Compound	Case	Functional	Si-Cl distance (forming bond) [Å]	Si-Cl Mayer bond order (forming bond)
WO2Cl2 + SiH2Cl2 → WH(O)2Cl + SiHCl3 ligand-exchange transition state in the gas phase	singlet PES	ωB97X-D3(BJ)	2.34	0.65
first-order saddle point on the gas-phase ligand-exchange pathway from SnCl$_2$ + SiH(CH$_3$)$_3$ to SnHCl + SiCl(CH$_3$)$_3$	via the spin-singlet route	ωB97X-D3(BJ)	2.46	0.52